Computed values

crystal & space group & case & theory & remark & result \\
\hline
CH3CO adsorbed on Ru(0001) & - & - & r²SCAN+rVV10//rev-vdW-DF2 & the same calculation in rev-vdW-DF2 missed its lab check & reaction energy to form it from the gases CH$_{4}$, H$_{2}$O and H$_{2}$ 1.53 eV \\
oxygen interstitial (O_i) in a-In-Ga-Zn-O with In:Ga:Zn = 1:3:2 & - & peroxo site, q = 0 geometry: d(O–Ga) = 1.87 Å, d(O–Zn) = 2.06 and 2.44 Å, d(O′–Zn) = 1.94 and 1.99 Å & HSE06 hybrid DFT & a learned potential made the glass; not checked against measurements, and a related check on crystals missed; one site in one model & trap level E$_{t}$ − E$_{v}$ (0/2-) 1.76 eV \\
N_O in low-density a-InGaZnO$_{4}$ (4.75 g/cm³) & - & O site originally coordinated by three Zn at 1.95, 2.00 and 2.05 Å and one In at 2.06 Å & r2SCAN meta-GGA & a learned potential made the glass; not checked against measurements, and a related check on crystals missed; a single hole may be bound too weakly; one site in one model & effective correlation energy U 0.27 eV \\
gas-phase dissociative ionization e⁻ + Si(NMe2)3(OH) → Si(NMe2)2(OH)⁺ + NMe2 + 2 e⁻ & - & - & ωB97M-V//ωB97X-D3(BJ) & not checked against measurements & thermochemical reaction threshold ΔE(0 K) 9.64 eV \\
O$_{2}$(a) → 2 O(a) on IrSi(011) (Si termination, b < a < c) & - & - & RPBE//rev-vdW-DF2 & not checked against measurements & reaction energy with each species adsorbed separately -2.13 eV \\
single rhodium adatom on suspended monolayer MoS$_{2}$ (1H polytype) without defects & - & - & r²SCAN+rVV10 & not checked against measurements & energy barrier for passing through the monolayer from the landing site 4.11 eV \\
isolated neutral Ru–Rh atom pair & - & lowest-lying electronic state obtained & scalar-relativistic r²SCAN & - & highest occupied orbital eigenvalue ε$_{H}$ at 1.3 Å -3.78 eV; highest occupied orbital eigenvalue ε$_{H}$ at 1.4 Å -3.83 eV; highest occupied orbital eigenvalue ε$_{H}$ at 1.5 Å -3.88 eV; highest occupied orbital eigenvalue ε$_{H}$ at 1.6 Å -3.34 eV; highest occupied orbital eigenvalue ε$_{H}$ at 1.8 Å -4.40 eV; highest occupied orbital eigenvalue ε$_{H}$ at 2 Å -4.75 eV \\
isolated neutral Si–Pt atom pair & - & lowest-energy state found, with respect to the isolated atoms & scalar-relativistic LDA & not checked against measurements & interatomic potential energy U(r) at r = 0.6 Å 858.0 eV; interatomic potential energy U(r) at r = 0.7 Å 505.9 eV; interatomic potential energy U(r) at r = 0.8 Å 309.0 eV \\
hydroxylated ZrO$_{2}$(-111) in the monoclinic phase, with 4.5 bridging OH/nm² & - & reaction C4H10O3P* + H2O → BuPO3H2 + OH* at a full inhibitor layer of butylphosphonic acid (bound by BuPO3H2 + OH* → PC4H10O3* + H2O; 4.5 per nm²), cell footprint 1.33 nm² & rev-vdW-DF2//r²SCAN+rVV10 & r2SCAN+rVV10 missed its lab check on layers' densities and losses; a higher saddle may lie on the way; the reference surface relaxed to a lower form & barrier height measured from the adsorbed state 0.71 eV; TS energy relative to separated reactants 0.35 eV \\
amorphous Si3N4 with 4.3 NH2 and 4.3 NH per nm² & - & reaction [C4H10O3Si]H* + Ru(EtCp)2 → [C4H10O3Si]Ru(EtCp)* + EtCpH (Ru(EtCp)2 = bis(ethylcyclopentadienyl)ruthenium) at a full inhibitor layer of butyltrihydroxysilane (bound by Si(nBu)(OH)3 + NH2* → SiC4H11O3* + NH3; 3.4 per nm²), less one molecule per cell,, 1.16 nm² cell, gas at 10 Pa & transition-state theory on ωB97M-V//r²SCAN+rVV10 & not checked against measurements; its edge-sharing tetrahedra may be unusually reactive; one patch of a glass that a learned potential made; the reference layer relaxed to a lower form; the slab has a lower form; with estimated vibrations & Arrhenius activation energy of the reaction from the adsorbed state at 250 °C 2.50 eV; log10(k/s⁻¹) from the adsorbed state at 250 °C -11.1; log10(k_−1/s⁻¹) for the reverse step at 250 °C 4.2; E$_{a}$ for desorption of the gaseous product (Arrhenius, 250 °C) 1.69 eV; log10(k$_{des}$/s⁻¹) of the gaseous product at 250 °C 2.1; log10 of the forward turnover frequency in s⁻¹ at 250 °C, neglecting the reverse reaction -12.7 \\
a 5-layer stack of WS2 in AbA BcB CbC AcA CbC stacking & - & sites lettered from the bottom, anions in capitals & DFT-LDA & not checked against measurements & calculated band-gap energy 0.95 eV \\
Ni(cyclo[CCHCHCHCH]) adsorbed on Ni/Si-terminated NiSi(010) (axes b < a < c) & - & - & rev-vdW-DF2 & - & Bader net charge Q$_{ads}$ -1.47 e; work function change upon adsorption at one adsorbate per 1.16 nm² -0.40 eV; harmonic ν$_{max}$ of the adsorbate 3130 cm⁻¹ \\
bare NiAl(110) & - & Si atom (in CH3Cl2Si; bonded to C and 2 Cl, and to Ni of the surface) of reacted SiMeCl3 (split into CH3Cl2Si (on Ni) and Cl (on Al and Ni)), coverage 1.08 per nm² & PBEsol ΔSCF on r²SCAN+rVV10 geometries & its lab check passed, but had no case like this; other products may be lower & Si 2p3/2 XPS peak position on a Fermi-referenced binding-energy scale calibrated with one measured line 101.07 eV \\
P42/nmc tetragonal ZrO$_{2}$ containing 6.25% cerium on the metal sites & - & Zr$_{30}$Ce$_{2}$O$_{64}$ SQS supercell, one configuration, matched to the polar phase's (111) plane at +3% biaxial strain, own lowest-energy orientation & r²SCAN+rVV10 & the tetragonal cell is distorted, and is tetragonal only on average & average volume per cation 35.05 Å^3; mean biaxial stress (tension positive) 5.1 GPa \\
NiSi$_{2}$ & No. 225 & Sn dopant on a Si site (SnSi) & RPBE & not checked against measurements & diagonal component of the isotropic elastic dipole tensor, P$_{11}$ = P$_{22}$ = P$_{33}$ (positive for lattice expansion) 10.4 eV \\
CH$_{3}$-functionalized a-SiO$_{2}$ with 4.1 Si-CH$_{3}$ sites per nm² & - & O atom (in OH; bonded to H, and to C of the surface; donating an H bond to O) of reacted O3 (split into CH3O (with CH3 from the slab, with no bond to the surface) and O2 (on C and Si)), adsorbate coverage of 0.69 per nm² & HSE06 ΔSCF on r²SCAN+rVV10 geometries & its lab check passed, but had no case like this; one small patch, and a learned potential made the glass; other products may be lower & O 1s XPS binding energy referred to the vacuum level of the surface before adsorption and calibrated to a single measured peak 538.22 eV; O 1s core-level shift with respect to the substrate line 0.94 eV \\